HSEsol gives the Au$_5$Zn$_2$Ga$_2$ (100) surface (#12) (13.8-Å-thick slab) a density of electronic states g(E) within roughly 0.2 eV on either side of the Fermi level of 0.269 states/eV per atom.
vdW-DF-cx predicts that the Ti$_4$Ru (11$\bar{2}$0) surface (#166) (4.4-Å-thick slab) has a density of electronic states g(E) within roughly 0.2 eV on either side of the Fermi level of 1.702 states/eV per atom.
DFT (r2SCAN) predicts that the IrIn$_3$ (010) surface (#63) (9.6-Å-thick slab) has a density of electronic states g(E) within roughly 0.2 eV on either side of the Fermi level of 0.453 states/eV per atom.
DFT (r2SCAN) predicts that TaMo$_2$ (#123) has a density of electronic states g(E) within roughly 0.2 eV on either side of the Fermi level of 0.439 states/eV per atom.
DFT-PBEsol predicts that the Y$_3$PtPd$_2$Sn$_3$ (10$\bar{1}$0) surface (#189) (19.3-Å-thick slab) has a density of electronic states g(E) within roughly 0.2 eV on either side of the Fermi level of 0.493 states/eV per atom.
DFT (r2SCAN) gives the Rh$_3$Cu (100) surface (#139) (9.3-Å-thick slab) a density of electronic states g(E) within roughly 0.2 eV on either side of the Fermi level of 1.671 states/eV per atom.
DFT-PBEsol predicts that the ZrAu$_2$ (110) surface (#139) (12.5-Å-thick slab) has a density of electronic states g(E) within roughly 0.2 eV on either side of the Fermi level of 0.494 states/eV per atom.
BEEF-vdW predicts that the (11-20) surface of CrMoCN (P3m1) (4.2 Å film) has a density of electronic states g(E) within roughly 0.2 eV on either side of the Fermi level of 0.831 states/eV per atom.